Calculated properties

ωB97M-V//ωB97X-D3(BJ) run on gas-phase dissociation AuMe(NH3) → Au(NH3) + CH3 (remark: not checked against measurements) finished: bond dissociation energy at 0 K = 3.32 eV